Computed values

DFT (r2SCAN) run on monoclinic Ga7Ge2 (gallium germanide) (space group #12) finished: formation energy = 0.1 eV/atom
r²SCAN+U+rVV10 run on monoclinic CoTa2O7 (cobalt tantalum oxide) (space group #15) finished: formation energy = -2.4 eV/atom
r²SCAN+U+rVV10 run on Ni2PdSnO5 (space group P1) finished: formation energy = -1.3 eV/atom
r²SCAN+rVV10 run on monoclinic Zr2As2Te (space group #11) finished: formation energy = -1.1 eV/atom
r²SCAN+rVV10 run on triclinic YCoGaTe5 (yttrium cobalt gallium telluride) (space group #1) finished: formation energy = -0.7 eV/atom
DFT (r2SCAN) run on monoclinic Cd3InCr8AsSe3S12 (space group #6) finished: formation energy = -0.9 eV/atom
hybrid DFT (HSE06) run on monoclinic SrB4O7 (space group #5) finished: formation energy = -2.7 eV/atom [experimental value: SrB4O7 (orthorhombic, Pmn21): formation enthalpy = -3332.6 kJ/mol (298 K)]
DFT (r2SCAN) run on monoclinic Sr2MgAlN3 (strontium magnesium aluminum nitride) (space group #14) finished: formation energy = -1.0 eV/atom